DFT results

When H-type lanthanum disilicate in P1̄ is calculated with TASK, the calculated energy band gap is 6.10 eV.

We ran PBEsol on CoRh₃Bi₄S₄ in R3 and found that its enthalpy of formation is -0.42 eV/atom.

When CaAg₂S₂ in I4₁/amd is calculated with PBEsol (remark: doubtful), the direction-averaged hole mass mh (harmonic mean) is 0.328 m₀.

We ran HSE12s on V3Hf2Ta3C8 in P2/m and found that its density of states within about 0.4 eV of the Fermi energy is 0.317 states/eV per atom.

We ran PBEsol on WSe₃O₁₂ in C2 (uniaxial strain ε = -1% along [001]) (remark: doubtful: the gap is so narrow that the bands may be crossed or inverted) and found that its calculated minimum direct band gap is 0.040 eV.

We ran PBEsol on Ba₃GeS₄ in P4/mmm and found that its strong-absorption onset (α = 10 μm⁻¹) is 1.869 eV, its reflectivity at 589 nm is 36.13 %, its refractive index at 589 nm is 3.624, its Im(ñ) at 589 nm is 1.146, its refractive index at 193 nm is 2.246 and its Im(ñ) at 193 nm is 1.475.

We ran PBEsol on Fe5Co2Ni in R3m (+3.6% biaxial strain in the (0001) plane) and found that its density of states within about 0.2 eV of the Fermi energy is 1.085 states/eV per atom, its spin polarization P close to the Fermi level is -66.40 %, its largest on-site spin moment is 2.690 Bohr magnetons, its energy difference ΔE with respect to the unstrained lattice is 37.63 meV atom⁻¹ and its average in-plane normal stress (+ tensile, − compressive) is 14.16 GPa.

We ran PET-OMAD-S (machine-learned potential) on Ba₂Au₃Se₂Te₂ in I4/mmm and found that its lowest zone-center optical phonon frequency (negative if imaginary) is -47.99 cm^-1.

We ran PBEsol on MnNi6Zn in P-6m2 and found that its V/N is 10.9 Å3/atom.

When CaN₆ in Fddd (biaxially strained by -1.2% in the (100) plane) is calculated with HSE06, the me* is 0.78 m₀.

We ran HSE06@PBE on sodium aurate in Cmcm (+3% axial strain along [010] at fixed cross-section) and found that its calculated energy band gap is 2.87 eV.

When C₈H₁₈N₂Se₄ in C2/m is calculated with rVV10 (remark: doubtful), the direction-averaged hole mass mh (harmonic mean) is 2.398 m₀.

When HfTi₃Si₂Ge₂ in Pm is calculated with rev-vdW-DF2, the V/N is 16.2 Å3/atom.

When Cd₅SSeTe₃ in Cm (biaxially strained by +4.5% in the (001) plane) is calculated with HSE06, the calculated minimum direct band gap is 1.229 eV and the average in-plane normal stress (+ tensile, − compressive) is 1.942 GPa.

When KNbS₂ in P6̄m2 is calculated with HSE06, the calculated energy band gap is 1.31 eV.

When Cr₂NiAu in P4/mmm (uniaxial strain ε = +2.4% along [110]) is calculated with vdW-DF, the density of states within about 0.4 eV of the Fermi energy is 1.097 states/eV per atom and the largest on-site spin moment is 2.501 Bohr magnetons.